Simulation summary

- perovskite CaTiO$_{3}$ with 2 Nb substituting for Ti and 1 Ca vacancy per 8 formula units, zero-stress geometry in P1, lowest-energy atomic arrangement found, axes chosen so that a$_{pc}$ ≤ b$_{pc}$ ≤ c$_{pc}$: r2SCAN+rVV10 (remark: this method missed its lab check; the cell is polar, so this may be a frozen ferroelectric's response) soft phonon frequency for polarization along a 99 cm-1, polar soft-mode frequency ω$_{SM}$ along b 118 cm-1, frequency of the c-polarised soft phonon 88 cm-1, fractional soft-mode contribution to ε$_{ion}$ along a 0.21, soft-mode fraction of the ionic dielectric constant along b 0.39, fractional soft-mode contribution to ε$_{ion}$ along c 0.25
- SiHCl$_{3}$ on unpassivated TiN(100), coverage 0.86 per nm², reacted: split into SiHCl2 (on Ti) and Cl (on Ti), 1 Si-Cl bond opened: r2SCAN+rVV10 (remark: this method missed its lab check; other products may be lower) ΔE$_{ads}$, reactive, from the gas phase (exothermic < 0) -2.50 eV
- the aqueous equilibrium [Ti(OH)3(H2O)3] ⇌ [Ti(OH)4(H2O)2]⁻ + H⁺: ωB97M-V/SMD//B3LYP-D4 with 12 explicit outer waters (remark: this method missed its lab check; the method's mean absolute error on like measurements is 1.6 log units) pKa value at 25 °C 11.4, standard Gibbs free energy of reaction at 25 °C 64.8 kJ mol⁻¹
- gallium dangling bond back-bonded to three nitrogen atoms near the interface of Al$_{2}$O$_{3}$ with the (0001) surface of Al$_{0.25}$Ga$_{0.75}$N, 0.9 Å into the Al0.25Ga0.75N from interface 1, the Ga face, (0001), of Al0.25Ga0.75N against Al2O3, total charge 0, reaction: Ga-H + H2O → Ga-OH + H2: HSE06 + transition-state theory with a kT/h prefactor (remark: one path at one site in one model; not checked against measurements) log10 of the ZPE-corrected forward rate constant in s⁻¹ at 125 °C 4.7, log10 of the ZPE-corrected forward rate constant in s⁻¹ at 400 °C 8.3
- the reaction AlH(CH3)2* → AlH(CH3)* + CH3* on Al-terminated θ-CuAl2(001) precovered with 2.2 acac per nm², 1.83 nm² cell, acac: acetylacetonate: r2SCAN+rVV10//rev-vdW-DF2 (remark: the same calculation in rev-vdW-DF2 missed its lab check on clean surfaces' barriers; the surface itself rearranges; the layer rearranges into a higher form than its reference, and a lower one may exist; the layer has a lower arrangement that the search missed; counts from the reactant's rearranged layer) activation energy of the reverse reaction from the separately adsorbed products 0.55 eV
- CoSi in P213, free-standing 0.55 nm diameter [110] nanowire, 14 atoms per repeat, as Co7Si7: RPBE on rescaled r2SCAN geometries (remark: partly reconstructed from the ideal cut) max. site magnetic moment 1.51 μB, minimum atomic magnetic moment m$_{min}$ (negative when opposite to the largest moment) -0.03 μB, summed site magnetic moments Σm_i per 14-atom cell 6.73 μB
- gas-phase dissociative ionization e⁻ + AlMe(OH) → AlMe⁺ + OH + 2 e⁻: CCSD(T)//ωB97X-D3(BJ) (remark: not checked against measurements) thermochemical reaction threshold ΔE(0 K) 11.80 eV
- HfPdSi in Pnma, no. 62, DFT-r2SCAN optimised structure, b$_{0}$ < a$_{0}$ < c$_{0}$: r2SCAN + Boltzmann transport with a constant mean free path (remark: not checked against measurements; its Fermi surface is small, so slight doping could change this greatly) three-axis-averaged transverse orbital Δρ/ρ(0) at Bℓ = 100 T nm (ℓ the mean free path) 6.0 %, three-axis-averaged transverse orbital Δρ/ρ(0) at Bℓ = 1000 T nm (ℓ the mean free path) 180 %, relative resistivity change from orbital motion in a longitudinal magnetic field, averaged over three axes at Bℓ = 100 T nm 1.2 %, relative resistivity change from orbital motion in a longitudinal magnetic field, averaged over three axes at Bℓ = 1000 T nm 16 %
- interstitial-site O at the 64° asymmetric boundary joining (8 -9 1 12) and (3 2 -5 -18) grain surfaces in Ru (hcp), site ranked 3 of 159 by stability with a machine-learned interatomic potential (1 = most stable), 0.8 solute atoms/nm²: LAK + Landauer transport (remark: the same calculation in r2SCAN missed its lab check on pure metals' clean boundaries) solute contribution to the specific grain boundary resistance 0.012 fΩ m², resistance–area product (RA) 0.711 fΩ m², electron reflection coefficient R (mean), (8 -9 1 12) side incidence 54.2 %, electron reflection coefficient R (mean), (3 2 -5 -18) side incidence 56.1 %, conductance per area from the Landauer formula 0.7764 ×10¹⁵ S/m²
- gas-phase reaction [Ca(acac)2]2 → 2 Ca(acac)2, acac: acetylacetonato: PBE0-D3(BJ) (remark: not checked against measurements) ΔH_298K of dissociation 163.7 kJ mol⁻¹, reaction entropy at 298 K and 1 bar 186 J/(mol K)
- ZnF$_{2}$ (110), ligand transfer F* + AlCl(CH3)2 → CH3* + AlFCl(CH3), which hands CH3 to a top Zn atom (originally bonded to 5 F), in-plane supercell area: 1.65 nm2: RPBE//r2SCAN+rVV10 (remark: not checked against measurements) adsorption energy of the unreacted molecule (negative = exothermic) -0.40 eV, overall reaction energy, separated reactants to separated products 0.26 eV, reaction energy with products still adsorbed, relative to the separated reactants -0.36 eV, ΔE$_{des}$ of the gaseous product 0.63 eV, net reaction energy including product desorption, relative to the separated reactants, for the lowest-energy surface form found -0.49 eV
- amorphous SiO2 with 4.1 OH per nm², etch step (*O)2SiF2 + H2(g) → (*O)SiHF2 + *OH (H2 breaking the Si-O back bond; once the site has reacted with 1 HF), at the Si that starts bonded to F at 1.57, F at 1.58, O at 1.60 and O at 1.61 Å, whose 1.61 Å bond breaks, 1.45 nm² cell: transition-state theory on r2SCAN+rVV10 (remark: this method missed its lab check on barriers; one patch of a glass that a learned potential made; one site of one small amorphous model; the surface is metastable, as it has a lower form) log₁₀[r(1 Torr, 25 °C)/s⁻¹] for reaction from the gas phase (r per free site) -35.7, log₁₀[r(1 Torr, 250 °C)/s⁻¹] for reaction from the gas phase (r per free site) -18.7, log₁₀[r(1 Torr, 600 °C)/s⁻¹] for reaction from the gas phase (r per free site) -9.6
- gas-phase dissociative attachment (e + Mo(CO)₃(PF₃) → PF₃⁻ + Mo(CO)₃): B2GP-PLYP-D3(BJ)//ωB97X-D3(BJ) (remark: not checked against measurements) thermochemical reaction threshold ΔE(0 K) 1.90 eV
- bare W(110) surface, reaction [C5H4N]* + Hf(NMe2)4 → NMe2* + [C5H4N]Hf(NMe2)3* (Hf(NMe2)4 = tetrakis(dimethylamido)hafnium) at a full inhibitor layer of pyridine (bound by pyridine → C5H4N* + ½ H2; 4.7 per nm²), 1.48 nm² periodic slab, gas held at 10 Pa: transition-state theory on optB88-vdW//r2SCAN+rVV10 (remark: not checked against measurements; from a constrained structure, not a true saddle; with estimated vibrations) base-10 logarithm of the unimolecular rate constant from the adsorbed state in s⁻¹ at 250 °C -37.1
- CH$_{3}$CH$_{2}$CHCH$_{2}$(ads) → CH$_{3}$CHCHCH$_{2}$(ads) + H(ads) on the Mo(110) surface: RPBE//rev-vdW-DF2 (remark: not checked against measurements) surface reaction energy ΔE, each adsorbate in its own cell -0.37 eV
- bare Cu(111), reaction Ta(NMe2)5 → C10H29N5Ta* + H* (by C-H scission; Ta(NMe2)5 = pentakis(dimethylamido)tantalum) at a full inhibitor layer of acetylacetone (enol) (bound by Hacac → C5H7O2* + ½ H2; 2.7 per nm²), less one molecule per cell,, 1.48 nm² cell: r2SCAN+rVV10 (remark: an unconfirmed saddle; the inhibitors move aside, over an unknown barrier) d$_{TS}$(C–H), reacting atoms 1.75 angstrom, d$_{TS}$(H–Cu), reacting atoms 1.85 angstrom, d$_{TS}$(C–Cu), reacting atoms 3.03 angstrom